DFT results

| crystal | space group | system | theory | workfunction [eV] |
|---|---|---|---|---|
| (11-22) AlB2-type lutetium diboride surface | P6/mmm, no. 191 | - | DFT (r2SCAN) | 3.39 |
| FeNi3B2 (iron nickel boride) | Fmm2, no. 42 | (130) surface | DFT (r2SCAN) | 5.02 |
| (01-15) Po3Te2 surface | R-3m, no. 166 | - | r2SCAN+rVV10 | 4.69 |
| YCu2Si2 (yttrium copper silicide) | I4/mmm, no. 139 | (101) surface | DFT (PBEsol) | 3.25 |
| (0001) Al3B19N16 surface | P-3m1, no. 164 | - | DFT (r2SCAN) | 4.15 |
| CrB-type ScSi | Cmcm | (010) surface | DFT (r2SCAN) | 2.57 |
| Mo2B | I4/m | (100) surface | DFT (r2SCAN) | 4.52 |
| Co2FeSi | Fm-3m | (331) surface | DFT (r2SCAN) | 4.37 |
| MnCo4 | R-3m | (01-18) surface | DFT (r2SCAN) | 4.45 |
| Nd-Bi compound NdBi2 | Cmcm, no. 63 | (131) surface | r2SCAN+rVV10 | 3.93 |
| Sc2WB6 (scandium tungsten boride) | Pbam, no. 55 | (041) surface | DFT (r2SCAN) | 4.12 |
| Li-Zn-Ga compound Li4ZnGa2 | R-3m, no. 166 | (0001) surface | DFT (r2SCAN) | 2.66 |
| Pd-Cu-Sn compound Pd2CuSn | P4/mmm, no. 123 | (212) surface | DFT (r2SCAN) | 4.55 |
| Ta-Os compound Ta3Os | P4/mmm, no. 123 | (110) surface | DFT (r2SCAN) | 4.62 |
| (001) BiSc4Si2O4 surface | I4/mmm, no. 139 | - | DFT (r2SCAN) | 5.38 |
| ErNiZnSi2 (erbium nickel zinc silicide) | Cmmm, no. 65 | (061) surface, non-spin-polarized | DFT (r2SCAN) | 3.98 |
| Y5Ni2Rh3 | R-3m | (10-14) surface | DFT (r2SCAN) | 3.02 |
| (0001) Sc2BeBSe surface | P-6m2, no. 187 | - | DFT (r2SCAN) | 4.87 |
| Ac-Pb compound AcPb3 | Cmcm, no. 63 | (041) surface | DFT (r2SCAN) | 3.76 |
| Rh-Ga compound RhGa3 | Cmcm, no. 63 | (113) surface | DFT (r2SCAN) | 4.38 |
| ScWC (scandium tungsten carbide) | F-43m, no. 216 | (100) surface | DFT (r2SCAN) | 3.36 |
| TiMoC2 | C2/m | (31-1) surface | DFT (r2SCAN) | 3.89 |
| ScGe2 | Cmcm | (111) surface | DFT (r2SCAN) | 4.14 |
| (001) Mn2Fe2AsSe2 surface | P21/m, no. 11 | - | DFT (r2SCAN) | 4.06 |